harmonic transition-state theory on optB88-vdW//rev-vdW-DF2 run on reaction Mo(CH3C(CH2)(CH3)N)((CH3)3CN)(N(CH3)2)2* → Mo((CH3)3CN)(N(CH3)2)2* + CH3C(CH2)(CH3)N* on Mo/Si-terminated tetragonal MoSi2(110) (remark: the same calculation in rev-vdW-DF2 missed its lab check on barriers; the barrier may be too low, as DFT didn't follow the whole path) finished: log10 of the forward rate constant in s⁻¹ (200 °C) = 8.7, log10 of the forward rate constant in s⁻¹ (300 °C) = 9.6, log10 of the forward rate constant in s⁻¹ (400 °C) = 10.2, log10 of the backward rate constant in s⁻¹ (300 °C, per site at unit coverages) = -2.7
harmonic transition-state theory on r2SCAN+rVV10//rev-vdW-DF2 run on the reaction cyclo[CH2CH2CH2CHCH2CH2CHCH]* → cod* + H* on Pt(111), cod: 1,5-cyclooctadiene (remark: the same calculation in rev-vdW-DF2 missed its lab check on barriers) finished: log10 of the forward rate constant in s⁻¹ (200 °C) = 5.4, log10 of the forward rate constant in s⁻¹ (300 °C) = 6.9, log10 of the forward rate constant in s⁻¹ (400 °C) = 7.9, log10 of the backward rate constant in s⁻¹ (300 °C, per site at unit coverages) = 4.6
hybrid DFT (HSE06) run on macedonite (PTO), substitutional Ca on the Ti site (CaTi) (remark: a further charge may be stable) finished: highest stable charge = 0.00 e, lowest stable charge = -2 e
rev-vdW-DF2 run on CH3CHCH adsorbed on Ni/Si-terminated NiSi(010) (axes b < a < c) finished: shortest bond from adsorbate C to surface Si = 1.88 Å, shortest bond from adsorbate C to surface Ni = 2.28 Å, longest C-H bond length within the adsorbate = 1.11 Å, longest C-C bond length within the adsorbate = 1.52 Å
optB88-vdW//rev-vdW-DF2 run on reaction AlH(Cp)* → AlH* + (Cp)* on Al-terminated NiAl(100) (remark: this method puts whole depositions too far uphill; an adsorbate's ring lies on the surface, and has nearly left its metal) finished: reaction energy (each species adsorbed separately) = -0.65 eV
hybrid DFT (HSE06) run on monoclinic hafnia, Al–Sn complex (AlHf–SnHf), charge 0, spin 1/2, about C1 symmetry, nucleus: O with 1 Al at 2.11 Å, 1 Hf at 2.28 Å and 1 Sn at 2.28 Å, with the most spin (remark: a lower, rearranged state exists) finished: isotropic ¹⁷O hyperfine coupling a = -49.1 MHz, axial ¹⁷O hyperfine coupling b (A∥ = a + 2b) = -129 MHz, quadrupole coupling eQVzz/h of ¹⁷O = -14.2 MHz, field-gradient asymmetry η = 0.20, net spin on the atom (in its Voronoi cell) = 0.885 electrons, net s spin on the atom (in its PAW sphere) = 0.013 electrons
DFT (r2SCAN) run on α-In2Se3-type Ga2SSe2 QL, atomic order Se-Ga-S-Ga-Se (bottom first), fixed-lattice uniform reversal (remark: not checked against measurements) finished: switching barrier = 8.78 meV per 5-atom cell
hybrid DFT (HSE06) run on monoclinic ZrO2 (P21/c), Ga on Zr's site next to N on O's site, charge +1, spin 1/2, on the O site with 3 Zr at a mean 2.09 Å, about C1 symmetry (remark: this charge is never the stable one) finished: net spin on all the Ga atoms = 0.00 electrons, net spin on all the N atoms = 0.79 electrons, net spin on all the O atoms = 0.22 electrons, net spin on all the Zr atoms = 0.00 electrons
DFT (r2SCAN) run on near-interface Ga dangling bond (N3 backbonds) + SH, SiO2 on polar Al0.25Ga0.75N, within Al0.25Ga0.75N at 0.6 Å from interface 1, formed by SiO2 and the metal-polar (0001) surface of Al0.25Ga0.75N (remark: one site in one model; the site was built around H, so may be tight; a lower structure may be missing; the passivant also bonds to other atoms; the passivant doesn't stay bonded at the defect; the defect moves or rebonds away from this site; not checked against measurements) finished: binding energy (positive if bound) relative to a free SH radical (Fermi level at the VBM of Al0.25Ga0.75N) = 1.52 eV
rev-vdW-DF2 run on splitting of adsorbed CH2CHCHC into adsorbed CHCHCHC and one hydrogen adatom on the silicon-terminated (210) face of HfSi (axis lengths b < c < a) (remark: this method missed its lab check) finished: activation barrier from the adsorbed reactant = 1.00 eV
DFT (PBEsol) run on amorphous InGaZnO4 with 6.9 OH per nm², band of the Ga-O stretch of OH bonded to Ga and Mo (one mode per cell) at the reacting site before the step O-MoO2Cl* + H2O → O-MoO2(OH)* + HCl (earlier: MoO2Cl2 binds at O-H and loses Cl as HCl), 1.2 nm² cell (remark: not checked against measurements; one small patch, and a learned potential made the glass) finished: infrared intensity (per cell, field normal to the surface) = 18 km/mol
DFT (r2SCAN) run on tetragonal STO, substitutional Ni on the Ti site (NiTi), net charge 0 e finished: Bader charge of O (mean over 6 atoms 1.9 Å from the defect's centre) = -1.20 e, Bader charge of Sr (mean over 8 atoms 3.3 Å from the defect's centre) = 1.63 e, Bader charge of Ti (one atom 3.9 Å from the defect's centre) = 2.29 e
DFT (r2SCAN) run on amorphous In-Zn oxide (In:Zn = 1:2), O atom (bonded to 1 In and 2 Zn; 2.61 Å from the defect) at interstitial H (charge -1; as H on metal; nearest metals Zn at 1.6 Å, In at 2.2 Å, Zn at 2.4 Å, Zn at 3.1 Å and In at 3.3 Å) (remark: such values missed their lab check; a learned potential made the glass; usually not the lowest form at this charge) finished: quadrupole coupling C_Q of ¹⁷O = 3.87 MHz, field-gradient asymmetry η = 0.31
DFT (r2SCAN) run on amorphous 3:2:1 indium-gallium-zinc oxide, O atom (bonded to 2 In and 2 Ga; 2.87 Å from the defect) at an O vacancy holding one H (charge -1; as H on metal; the missing O was bonded to 1 In, 1 Ga and 2 Zn; nearest metals Ga at 1.8 Å, Zn at 1.8 Å, In at 2.4 Å, Zn at 2.4 Å and Ga at 2.6 Å) (remark: not checked against measurements; a learned potential made the glass; it may ionize in a larger cell; metals trap two of the electrons, and in HSE06 such forms are almost never as stable as charge +1; without the cell's charged background, about 0.2 eV higher per unit of positive charge; with the core hole its sign may differ) finished: initial-state O 1s binding-energy shift (relative to its element's mean in the defect-free film) = 0.52 eV, initial-state O 1s binding-energy shift (relative to the same atom without the defect) = -0.23 eV
DD-PBE0 on HSE06 geometries run on wurtzite zinc(II) oxide, Ag–vacancy complex (AgZn–VZn), charge +1, spin 1, about C1 symmetry, nucleus: O with 3 Zn at 2.02 to 2.03 Å, 3.65 Å from the atom with the most spin (remark: the ground state is unsure) finished: isotropic ¹⁷O hyperfine coupling a = -24.5 MHz, axial ¹⁷O hyperfine coupling b (A∥ = a + 2b) = -60.9 MHz, quadrupole coupling eQVzz/h of ¹⁷O = -12.8 MHz, net spin on the atom (in its Voronoi cell) = 0.829 electrons
LAK on r2SCAN geometries run on amorphous 3:1:1 indium-gallium-zinc oxide, H atom (neighbours Ga at 1.56 Å (which has 3 O), In at 2.23 Å (5 O); nearest O at 2.56 and 2.61 Å) at an O vacancy holding one H (charge +1; as H on metal; the missing O was bonded to 2 In, 1 Ga and 1 Zn; nearest metals Ga at 1.7 Å, In at 2.2 Å, In at 2.3 Å, Zn at 2.7 Å and Ga at 3.2 Å) (remark: such values missed their lab check, which had only other elements; a learned potential made the glass; includes a lasting rearrangement of the glass) finished: quadrupole coupling C_Q of ²H = 0.092 MHz, field-gradient asymmetry η = 0.11
BEEF-vdW on rescaled rev-vdW-DF2 geometries run on Rh in place of one Mo atom 0.7 Å below the Mo(111) surface (remark: the same calculation in rev-vdW-DF2 missed its lab check on pure metals) finished: substitution energy (Rh taken from solid Rh, Mo returned to solid Mo) = -0.17 eV, segregation energy (from the like site 5.2 Å deep, negative if this site is favored) = -0.80 eV
LAK on r2SCAN geometries run on amorphous InZnO_x (In/Zn = 1/5), Zn atom (bonded to 4 O; 3.86 Å from the defect) at interstitial H (charge -1; as a hydroxyl; nearest metals Zn at 2.4 Å, Zn at 2.5 Å, Zn at 2.7 Å, Zn at 2.8 Å and In at 2.8 Å) (remark: such values missed their lab check; a learned potential made the glass; it may ionize in a larger cell; metals trap two of the electrons, and in HSE06 such forms are almost never as stable as charge +1; includes a lasting rearrangement of the glass) finished: quadrupole coupling C_Q of ⁶⁷Zn = 19.3 MHz
B2GP-PLYP-D3(BJ)//ωB97X-D3(BJ) run on gas-phase dissociative electron attachment e⁻ + SbMe2(NEt2) → SbMe2 + NEt2⁻ (remark: not checked against measurements) finished: thermochemical threshold energy at 0 K = 1.55 eV
r2SCAN+rVV10 run on amorphous H12Si108 (a-Si:H, 10 at.% H), reaction Si-Si + HCl → Si-Cl + H-Si of one molecule with one Si-Si bond, at one 2.29 Å bond picked as typical, with the attacked Si bonded to 1 H and 3 Si, and the leaving Si to 4 Si at angles of 103°, 113° and 123° to the bond, at the transition state (remark: a learned potential made the glass; the attacked bond doesn't fully break) finished: imaginary wavenumber with the rest of the glass held still = 629 cm-1, distance from the attacked Si to the leaving Si = 2.41 Å, distance from the attacked Si to the molecule's Cl = 2.74 Å, distance from the molecule's Cl to the transferred H = 1.66 Å, distance from the leaving Si to the transferred H = 1.78 Å
DFT (r2SCAN) run on amorphous 1:3:6 indium-gallium-zinc oxide, O atom (bonded to 2 Ga and 1 Zn; 1.87 Å from the defect) at an O vacancy holding two H (charge +2; as one H on metal and a hydroxyl; the missing O was bonded to 1 Ga and 3 Zn; nearest metals Ga at 1.6 Å, Zn at 2.1 Å, Zn at 2.1 Å, Zn at 2.6 Å and In at 3.4 Å) (remark: such values missed their lab check; a learned potential made the glass) finished: quadrupole coupling C_Q of ¹⁷O = 3.69 MHz, field-gradient asymmetry η = 0.48
binary-encounter-Bethe (BEB) theory on G0W0 levels//ωB97X-D3(BJ) run on gaseous Sn(vinyl)3, name: trivinyltin (remark: not checked against measurements) finished: total electron-impact ionization cross section at 8 eV = 0.0881 Å², total electron-impact ionization cross section at 10 eV = 0.462 Å², total electron-impact ionization cross section at 12 eV = 1.95 Å², total electron-impact ionization cross section at 15 eV = 4.54 Å², total electron-impact ionization cross section at 20 eV = 9.19 Å², total electron-impact ionization cross section at 30 eV = 15.6 Å²
TASK on r2SCAN+rVV10 geometries run on short-circuited capacitor of tetragonal P4mm BaTiO3 (001) between a SrO-terminated SrRuO3(001) bottom electrode and an Ag(001) top electrode, film 17 cation planes thick, TiO2-terminated, cubic perovskite SrRuO3 and fcc Ag both strained to fit the film, abrupt interfaces and a single domain, polarized downward, reached by spontaneous polarization reversal from up (remark: the same calculation in HSE06 missed its lab check; sensitive to spin; carriers spilled into the film in r2SCAN+rVV10, so barriers and fields reflect a pinned band edge, not the interface) finished: electron barrier (interface that the polarization points away from) = 0.01 eV, electron barrier (interface that the polarization points toward) = 0.23 eV, hole barrier (interface that the polarization points away from) = 2.62 eV, hole barrier (interface that the polarization points toward) = 2.39 eV
DD-r2SCAN run on wurtzite gallium(III) nitride (P63mc), As–F complex (AsN–FN), total magnetic moment 0 μB for q = +2 and 1 μB for q = +1, metastable configuration at q = +2 (remark: one charge is never the lowest (negative U); one vibration describes it poorly; from an extrapolated curve; such barriers missed their lab check, and real ones can be far lower) finished: classical capture barrier from the configuration-coordinate curves (electron capture at charge +2) = 0.02 eV, Marcus capture barrier (electron capture at charge +2) = 0.02 eV, Marcus capture barrier (hole capture at charge +1) = 0.26 eV